Crystal & Space group & Theory & Result \\
\hline
NiRhPdSn & I4̄m2 & r2SCAN with spin–orbit coupling & orbital moment μL of Ni for spins parallel to [1 0 −0.16] 0.070 μ_B; orbital moment μL of Rh for spins parallel to [1 0 −0.16] 0.013 μ_B; orbital moment μL of Pd for spins parallel to [1 0 −0.16] 0.004 μ_B; Ni orbital magnetic moment (spin quantization axis along [102]) 0.070 μ_B; Rh orbital magnetic moment (spin quantization axis along [102]) 0.016 μ_B; Pd orbital magnetic moment (spin quantization axis along [102]) 0.006 μ_B \\
SrMnBr4 & Cccm & r2SCAN with spin–orbit coupling & mL(Mn) with spins along the c direction 0.012 μ_B; Mn orbital moment for magnetization along the a axis 0.014 μ_B \\